Calculated properties

At the ωB97M-V//ωB97X-D3(BJ) level, gaseous BClI (name: chloroiodoboron) shows a cation energy change on optimisation from the neutral molecule's geometry of -1.28 eV and a ΔE_relax (anion, neutral geometry → anion geometry) of -0.80 eV.

At the ωB97M-V//ωB97X-D3(BJ) level, gaseous IrCl (name: iridium monochloride) (remark: not a one-electron transition, so may not be a spectrum's first strong band) shows a cation energy change on optimisation from the neutral molecule's geometry of -0.08 eV.

According to ωB97M-V//ωB97X-D3(BJ), gaseous Ga(allyl) (name: (allyl)gallium) has a cation energy change on optimisation from the neutral molecule's geometry of -0.61 eV.

According to ωB97M-V//ωB97X-D3(BJ), gaseous MoH2F3 (name: trifluorodihydridomolybdenum) has a cation energy change on optimisation from the neutral molecule's geometry (cation isomerises) of -1.03 eV and a ΔE_relax (anion, neutral geometry → anion geometry) of -1.10 eV.

At the ωB97M-V//ωB97X-D3(BJ) level, gaseous SbFBr (name: bromofluoroantimony) shows a cation energy change on optimisation from the neutral molecule's geometry of -0.12 eV.

According to ωB97M-V//ωB97X-D3(BJ), gaseous InH2(OEt) (name: ethoxodihydridoindium) has a cation energy change on optimisation from the neutral molecule's geometry of -0.78 eV and a ΔE_relax (anion, neutral geometry → anion geometry) of -0.57 eV.

According to ωB97M-V//ωB97X-D3(BJ), gaseous Ir(Me-amd)(C2H4)2 (name: (N,N'-dimethylacetamidinato)bis(ethylene)iridium) has a cation energy change on optimisation from the neutral molecule's geometry of -0.35 eV.

At the ωB97M-V//ωB97X-D3(BJ) level, gaseous Si(NMe2)2 (name: bis(dimethylamido)silicon) shows a cation energy change on optimisation from the neutral molecule's geometry of -0.25 eV.

At the ωB97M-V//ωB97X-D3(BJ) level, gaseous AlH(NH2)2 (name: diamidohydridoaluminium) shows a cation energy change on optimisation from the neutral molecule's geometry of -0.24 eV.

At the ωB97M-V//ωB97X-D3(BJ) level, gaseous CuCl(PF3) (name: chloro(trifluorophosphine)copper) shows a cation energy change on optimisation from the neutral molecule's geometry of -0.19 eV and a ΔE_relax (anion, neutral geometry → anion geometry) of -0.75 eV.

According to ωB97M-V//ωB97X-D3(BJ), gaseous HCOOMe (name: methyl formate) has a cation energy change on optimisation from the neutral molecule's geometry of -0.33 eV.

According to ωB97M-V//ωB97X-D3(BJ), gaseous GeMe3(iPr) (name: isopropyltrimethylgermane) has a cation energy change on optimisation from the neutral molecule's geometry of -1.01 eV.

At the ωB97M-V//ωB97X-D3(BJ) level, gaseous SiCpCl (name: chloro(cyclopentadienyl)silicon) shows a cation energy change on optimisation from the neutral molecule's geometry of -0.95 eV.

At the ωB97M-V//ωB97X-D3(BJ) level, gaseous MoF5 (name: molybdenum pentafluoride) shows a cation energy change on optimisation from the neutral molecule's geometry of -0.44 eV and a ΔE_relax (anion, neutral geometry → anion geometry) of -0.65 eV.

At the ωB97M-V//ωB97X-D3(BJ) level, gaseous RuOBr2 (name: dibromooxoruthenium) (remark: a ground state's spin is unsure) shows a cation energy change on optimisation from the neutral molecule's geometry of -0.08 eV and a ΔE_relax (anion, neutral geometry → anion geometry) of -0.28 eV.

At the ωB97M-V//ωB97X-D3(BJ) level, gaseous ZrCl3(StBu) (name: (tert-butanethiolato)trichlorozirconium) shows a cation energy change on optimisation from the neutral molecule's geometry of -0.43 eV and a ΔE_relax (anion, neutral geometry → anion geometry) of -0.37 eV.